According to r2SCAN ΔSCF on r2SCAN+rVV10 geometries, a Si atom (bonded to 3 Cl and Si) of intact adsorbed Si2Cl6 on bare Si(100), with buckled dimers (p(2×2)) (coverage 0.85 per nm²) (remark: not checked against measurements; at best metastable, as a reacted form is lower; less sure, as electrons probably drifted into a level that the hole pulls down) has a Si 2p3/2 XPS chemical shift referenced to the Si atom bonded to Si and 3 Cl in the free Si2Cl6 molecule of -2.08 eV and a Si 2p3/2 BE shift due to final-state effects (ref. Si bound to 3 Cl and Si in Si2Cl6 vapour) of -1.65 eV. At the r2SCAN ΔSCF on r2SCAN+rVV10 geometries level, a Si atom (in ClH7HfN3Si; bonded to 2 H, 2 N and Cl) of the adsorbed product of the step Hf-N-H* + SiH2Cl2 → Hf-N-SiH2Cl* + HCl (earlier: HfCl4 binds at N-H and loses Cl as HCl, then NH3 replaces the grafted group's Cl with NH2, releasing HCl (three times)) on β-Si3N4(0001) with 6.0 NH2 and 6.0 NH per nm² (coverage 0.67 per nm²) (remark: not checked against measurements; the product may have lower forms) shows a Si 2p3/2 binding energy minus that of Si coordinated by 2 H and 2 Cl in gas-phase SiH2Cl2 of -4.82 eV, an initial-state contribution to the Si 2p3/2 core-level shift relative to Si bonded to 2 H and 2 Cl in gas-phase SiH2Cl2 of -3.55 eV and an electronic relaxation component of the Si 2p3/2 core-electron binding energy (CEBE) shift from Si coordinated by 2 H and 2 Cl in gas-phase SiH2Cl2 of -1.27 eV. At the r2SCAN ΔSCF on r2SCAN+rVV10 geometries level, a Si atom (bonded to 3 O and C, and to O of the surface) of intact adsorbed (3-aminopropyl)triethoxysilane on hydroxylated monoclinic HfO2(-111) surface (2.3 terminal OH/nm², 2.3 bridging OH/nm²) (surface coverage 0.76 nm⁻²) (remark: not checked against measurements; partly dissociated, with a bond stretched by over 18%; a bond of the surface opens) shows a core-level Si 2p3/2 binding-energy shift (relative to Si bonded to 3 O and C in gaseous APTES) of -0.14 eV, an initial-state part of the Si 2p3/2 shift (relative to Si bonded to 3 O and C in gaseous APTES) of 1.11 eV and a final-state (screening) part of the Si 2p3/2 shift (relative to Si bonded to 3 O and C in gaseous APTES) of -1.25 eV. At the RPBE ΔSCF on r2SCAN+rVV10 geometries level, a Si atom (bonded to 2 H and I, and to Si of the surface) of intact adsorbed SiH2I2 on clean NiSi(010) (Pnma setting, b the shortest axis) (surface coverage 0.89 nm⁻²) (remark: not checked against measurements; the thin slab distorts; the surface is metastable, as it has a lower form; partly dissociated, with a bond stretched by over 18%; at best metastable, as a reacted form is lower) shows a work-function-corrected Si 2p3/2 BE shift (adsorbate-free surface Φ added) relative to Si coordinated by 2 H and 2 I in gas-phase SiH2I2 of -2.90 eV. According to HSE06 ΔSCF on r2SCAN+rVV10 geometries, a Si atom (bonded to 4 Cl, and to O of the surface) of intact adsorbed SiCl4 on a-Al2O3 functionalized with OH at 7.2 groups/nm² (surface coverage 0.90 nm⁻²) (remark: not checked against measurements; one small patch, and a learned potential made the glass; the surface is metastable, as it has a lower form; a bond of the surface opens) has a Si 2p3/2 CLS relative to Si coordinated to 4 Cl in an isolated SiCl4 molecule of -1.52 eV. According to HSE06 ΔSCF on r2SCAN+rVV10 geometries, a Si atom (in C5H15N2Si; bonded to 2 N and C, and to O of the surface) of the adsorbed product of the step O-H* + SiMe2(NMe2)2 → O-SiMe(NMe2)2* + CH4 on α-cristobalite SiO2(101) slab with single (Q3) silanols at a coverage of 4.9 nm⁻² (surface coverage 0.61 nm⁻²) (remark: not checked against measurements; the product may have lower forms) has a XPS chemical shift of Si 2p3/2 relative to silicon bonded to 2 N and 2 C in gaseous BDMADMS of 1.09 eV. According to r2SCAN ΔSCF on r2SCAN+rVV10 geometries, a Si atom (bonded to 3 Cl and Si; one of 2 alike) of intact adsorbed Si2Cl6 on bare Mo(110) (coverage 0.89 per nm²) (remark: not checked against measurements; at best metastable, as a reacted form is lower) has a Si 2p3/2 binding energy shift with respect to Si bound to 3 Cl and another Si in gaseous Si2Cl6 (adsorbate-free surface's work function added) of -1.96 eV, a ΔBE_initial(Si 2p3/2) vs Si bonded to 3 Cl and Si in gas-phase Si2Cl6 (adsorbate-free surface WF added) of 1.08 eV and a core-hole relaxation part of the work-function-corrected ΔEB(Si 2p3/2) w.r.t. Si attached to 3 Cl and Si in gas-phase Si2Cl6 (adsorbate-free surface's φ added) of -3.04 eV. According to RPBE ΔSCF on r2SCAN+rVV10 geometries, a Si atom (in ClHSi; bonded to H and Cl, and to O and 2 Ru of the surface) of reacted SiH3Cl (split into ClHSi (on O and Ru) and 2 × H (on Ru)) on Ru(0001) with one hcp-bound O atom per four top-layer Ru atoms (2×2 periodicity) (surface coverage 0.99 nm⁻²) (remark: not checked against measurements; other products may be lower) has a vacuum-referenced Si 2p3/2 BE shift (adsorbate-free substrate's work function added) from the gas-phase SiH3Cl value for Si with bonds to 3 H and Cl of -2.63 eV.